Simulation summary

With rev-vdW-DF2//r2SCAN+rVV10, we obtain for the reaction C2H3O2* + H2O → AcOH + OH* at a full inhibitor layer of acetic acid (bound by AcOH + OH* → C2H3O2* + H2O; 3.4 per nm²) on amorphous SiO2 with 4.1 OH per nm² (1.45 nm² cell) (remark: r2SCAN+rVV10 missed its lab check on layers' densities and losses; one patch of a glass that a learned potential made; the saddle covers only part of the step; the slab has a lower form) a transition-state energy relative to the adsorbed state of 0.53 eV and a saddle-point energy relative to the isolated reactants of -0.03 eV. Calculations on the reaction Ge2H6(g) → GeH3* + GeH3* (dissociative adsorption; the two halves go to facing atoms of two dimer rows) at whichever two nearby dimer atoms give the lowest path (bare Si and bare Si) on 2×1-reconstructed clean Si(001) surface at −1.5% biaxial in-plane strain (in-plane supercell area 2.29 nm²) with HSE06-D3(BJ)//r2SCAN+rVV10 (remark: r2SCAN+rVV10 missed its lab check on barriers; a state with two lone dangling bonds may have a lower, spin-polarized form) yield a forward reaction barrier from the adsorbed state of 0.55 eV, an energy of the transition state above the separated reactants of -0.32 eV and a backward reaction barrier of 1.96 eV. With r2SCAN+rVV10, we obtain for the reaction NH2* + tBuCOOH → O2CtBu* + NH3 (tBuCOOH = pivalic acid) on amorphous Si3N4 with 4.3 NH2 and 4.3 NH per nm² (1.16 nm² cell) (remark: this method missed its lab check on barriers; its edge-sharing tetrahedra may be unusually reactive; one patch of a glass that a learned potential made; the slab has a lower form) a transition-state energy relative to the adsorbed state of 0.80 eV and a saddle-point energy relative to the isolated reactants of -0.27 eV.